Computed values

Compound	Symmetry	System	Method	Result
Mg$_{2}$LuNbO$_{6}$	R3, No. 146	-	PBEsol	frequency of the lowest Γ-point optical mode (negative values denote imaginary frequencies) 152.1 cm^-1; average ε$_{∞}$ 4.466; mean long-wavelength refractive index 2.113; linear birefringence (e-ray index minus o-ray index) -0.037
cubic MnZrF$_{6}$	Fm$\bar{3}$m, No. 225	(001)-plane biaxial strain: +1%	PBE0	frequency of the lowest Γ-point optical mode (negative values denote imaginary frequencies) 44.68 cm^-1
AuGaSe$_{2}$	P$\bar{4}$m2, No. 115	-	r²SCAN	frequency of the lowest Γ-point optical mode (negative values denote imaginary frequencies) -38.18 cm^-1
SnSi$_{2}$Ge$_{3}$	P3m1, No. 156	-	GFN1-xTB (tight binding)	frequency of the lowest Γ-point optical mode (negative values denote imaginary frequencies) 40.41 cm^-1